Simulation summary

MgZrN2 [No. 62] was studied in DFT (r2SCAN), where its first-order pressure coefficient of the electronic gap equals -7.3 meV/GPa, its theoretical change in band gap per unit volumetric strain equals 1.15 eV, its theoretical a_V (lowest direct gap) equals 0.71 eV and its bulk modulus B equals 159 GPa.
Within r2SCAN+rVV10, C11H9ClN2O2 [No. 2] is found to have a first-order pressure coefficient of the electronic gap of -45.9 meV/GPa, a theoretical change in band gap per unit volumetric strain of 0.53 eV, a theoretical a_V (lowest direct gap) of 0.40 eV and a bulk modulus B of 11.7 GPa.